First-principles data

Calculations on Ni$_{9}$ZnAs$_{2}$ (nickel zinc arsenide) in P4/mmm with SevenNet-0 (machine-learned potential) yield a G$_{VRH}$ of 35.03 GPa, a Hill-averaged Young's modulus of 97.96 GPa, a C$_{11}$ of 196.2 GPa, a C$_{12}$ of 141.4 GPa, a C$_{13}$ of 141.3 GPa and a C$_{33}$ of 202.2 GPa.
With hybrid DFT (HSE06), we obtain for Ni$_{7}$Sn intermetallic in P$\bar{6}$m2 (remark: doubtful) a formation enthalpy of -0.2 eV per atom.
Calculations on VHf$_{3}$S$_{4}$Te$_{4}$ in P3m1 with DFT (r2SCAN) (remark: doubtful: the cell's symmetry or starting geometry may have kept it from a lower structure) yield a N(E) within ~0.4 eV of E$_{F}$ of 0.322 states/eV per atom, a spin polarisation of the electronic states near the Fermi level of 39.38 % and a max. atomic spin moment m$_{s}$ of 1.580 μB.
With PET-OMat-S (machine-learned potential), we obtain for ZrCu$_{3}$S$_{4}$ (zirconium copper sulfide) in P$\bar{4}$3m a formation enthalpy of -0.6 eV per atom.
Calculations on Cd$_{5}$SnSe$_{4}$Te$_{2}$ in Pmm2 with DFT (r2SCAN) yield an atomic volume of 26 A^3/atom.
With DFT (r2SCAN), we obtain for Ru2RhNi2Ga5 in R-3m (-1% uniaxial strain along [0001]) an atomic volume of 13 A^3/atom.
With DFT (r2SCAN), we obtain for Y3C in R-3m a N(E) within ~0.2 eV of E$_{F}$ of 1.111 states/eV per atom and an average band velocity magnitude at E$_{F}$ of 1.769 10⁵ m/s.
With PET-OMat-S (machine-learned potential), we obtain for Al3NAs2 in P3m1 an atomic volume of 19 A^3/atom.
Calculations on ordered GaTe$_{0.5}$S$_{0.5}$ in P4/mmm (at 4 GPa) with DFT (r2SCAN) yield a volume change of -5.300 %.
Calculations on Hf5Mn4Ru in P4/mmm with hybrid DFT (HSE06) (remark: doubtful: it relaxed to a cell whose proportions differ from the given one's by over 8%) yield an atomic volume of 18 A^3/atom.
With AK13, we obtain for ordered Cd$_{0.4}$Hg$_{0.2}$Zn$_{0.4}$Te in R3m an effective mass of electrons of 0.13 m_0.
Calculations on Ba$_{2}$HfMoO$_{6}$ (barium hafnium molybdenum oxide) in Fm$\bar{3}$m with DFT-PBEsol yield a formation enthalpy of -3.0 eV per atom.